Simulation summary

Crystal, System, Theory, Remark, Result
the aqueous cleavage of the Si-H bond of SiH2(SiH3)-H (a cluster model of silicon) by HF2⁻ with NH4⁺, "3 further explicit waters, etchant at 1 mol/L, its parts already together, associative path", PBE0-D3(BJ)/SMD//B3LYP-D4, this method missed its lab check; the change with temperature is unreliable, "log10 k (Eyring, per bond, k in s⁻¹, 80 °C, 1 M preassociated etchant) 0.9"
the aqueous oxidation of the Ge-Ge bond of GeH2(GeH3)-GeH3 (a cluster model of germanium) by H2O2, "1 further explicit water, etchant at 1 mol/L, one-step oxidation", LC-ωPBE-D3(BJ)/SMD//B3LYP-D4, this method missed its lab check; the change with temperature is unreliable; ωB97M-V's barriers for Ge and SiGe are far above those from measured etch rates, base-10 logarithm of the per-bond Eyring rate in s⁻¹ at 80 °C and an etchant concentration of 1 mol L⁻¹ -18.8
the aqueous oxidation of the Si-Si bond of SiH2F-SiH3 (a cluster model of silicon) by H2O2 with NH3, "3 further explicit waters, etchant at 1 mol/L, its parts already together, multistep oxidation", LC-ωPBE-D3(BJ)/SMD//B3LYP-D4, this method missed its lab check; the change with temperature is unreliable, "log10 k (Eyring, per bond, k in s⁻¹, 80 °C, 1 M preassociated etchant) 3.7"
Sc–N bond cleavage in ScCl2(H2O)-NHSc(OH)2(H2O) (a cluster model of ScN) by HF together with H3O⁺ in aqueous solution, "reactants plus 3 explicit H2O, preformed etchant complex conc. 1 M, incoming group attaches to the metal first", PBE0-D3(BJ)/SMD//B3LYP-D4, "this method missed its lab check; the change with temperature is unreliable; a structure keeps a stray imaginary mode; rough, as its top isn't a saddle; the metal has fewer neighbors than in many solids, so may react far more easily than its film; the metal may hold too few waters; ωB97M-V's barriers on metals are below measured ones; forms with a further bridge, which can be much lower, were left out", "log10 k (Eyring, per bond, k in s⁻¹, 80 °C, 1 M preassociated etchant) 3.2"
aqueous oxidation of the Ge-H bond of Ge(SiH3)3-H (a SiGe cluster model) by H2O2 with F⁻, "concerted oxidation pathway, 3 extra explicit waters, 1 mol L⁻¹ pre-associated etchant", PBE0-D3(BJ)/SMD//B3LYP-D4, "this method missed its lab check; the change with temperature is unreliable; B3LYP-D4 and ωB97M-V disagree, so the saddle may be misplaced; ωB97M-V's barriers for Ge and SiGe are far above those from measured etch rates", "log10 k (Eyring, per bond, k in s⁻¹, 80 °C, 1 M preassociated etchant) -6.9"
the aqueous cleavage of the Si-N bond of Si(NH2)2(OH)-N(SiH3)2 (a cluster model of silicon nitride) by water (helped by NH3), "3 further explicit waters, etchant at 1 mol/L, associative path", ωB97M-V/C-PCM//B3LYP-D4, "this method missed its lab check; the change with temperature is unreliable; probably overstates the barrier, as another protonated group would leave first; ωB97M-V's Si-N barriers are far below those from measured etch rates", base-10 logarithm of the per-bond Eyring rate in s⁻¹ at 80 °C and an etchant concentration of 1 mol L⁻¹ -0.4
cleavage of the Si–Si bond in the Si cluster model SiH2(SiH3)-SiH3 by aqueous OH⁻, "with 2 extra explicit water molecules and 1 M etchant, via an associative route", r²SCAN-D4/SMD//B3LYP-D4, this method missed its lab check; the change with temperature is unreliable, base-10 logarithm of the per-bond Eyring rate in s⁻¹ at 80 °C and an etchant concentration of 1 mol L⁻¹ 5.6
Si(OSiH3)(SiH3)2-H + H2O2 + HF reaction in water oxidizing the Si-H bond (cluster model of silicon's native oxide), "stepwise oxidation mechanism, with 3 additional explicit waters, etchant as a preformed complex at 1 M", ωB97M-V/C-PCM//B3LYP-D4, this method missed its lab check; the change with temperature is unreliable, "log10 k (Eyring, per bond, k in s⁻¹, 80 °C, 1 M preassociated etchant) -6.8"
"SiH2(SiH3)-H + H2O (aqueous Si–H cleavage, H3PO4-assisted, Si cluster model)", "3 more waters included explicitly, 1 mol dm⁻³ etchant, proceeds directly with no adduct", r²SCAN-D4/SMD//B3LYP-D4, this method missed its lab check; the change with temperature is unreliable, base-10 logarithm of the per-bond Eyring rate in s⁻¹ at 80 °C and an etchant concentration of 1 mol L⁻¹ -6.2; base-10 logarithm of the per-bond Eyring rate in s⁻¹ at 160 °C and an etchant concentration of 1 mol L⁻¹ -4.4
splitting of the germanium–oxygen bond in GeH3-OH by an F⁻ ion in water, "with 3 extra explicit water molecules and 1 M etchant, via an associative route", LC-ωPBE-D3(BJ)/SMD//B3LYP-D4, "this method missed its lab check; the change with temperature is unreliable; rough, as its top isn't a saddle", base-10 logarithm of the per-bond Eyring rate in s⁻¹ at 80 °C and an etchant concentration of 1 mol L⁻¹ -2.0
aqueous-phase oxidation of the Si-Si bond of SiH(OSiH3)2-SiH3 (Si native-oxide cluster model) by H2O2 + HF, "concerted oxidation pathway, 3 extra explicit waters, 1 mol L⁻¹ pre-associated etchant", r²SCAN-D4/SMD//B3LYP-D4, this method missed its lab check; the change with temperature is unreliable, "log10 k (Eyring, per bond, k in s⁻¹, 80 °C, 1 M preassociated etchant) 2.7"
W-O hydrolysis step in acidic wet etching of WO3 (modeled by the WO2(OH)-OWO2OH cluster) with aqueous H3O⁺, "with 1 more explicit water and 1 M etchant, by hydrolysis", ωB97M-V/C-PCM//B3LYP-D4, "this method missed its lab check; the change with temperature is unreliable; rough, as its top isn't a saddle; the metal has fewer neighbors than in many solids, so may react far more easily than its film; the metal may hold too few waters; with so few waters the barrier may be far off; ωB97M-V's barriers on metals are below measured ones; forms with a further bridge, which can be much lower, were left out", base-10 logarithm of the per-bond Eyring rate in s⁻¹ at 80 °C and an etchant concentration of 1 mol L⁻¹ 2.3; base-10 logarithm of the per-bond Eyring rate in s⁻¹ at 160 °C and an etchant concentration of 1 mol L⁻¹ 3.5